Calculated properties

According to DFT-r2SCAN, the (001) surface of Zn3Fe2SiS8 (P21) (remark: perhaps lowered by a distortion) has a surface formation energy of 0.6 J m⁻².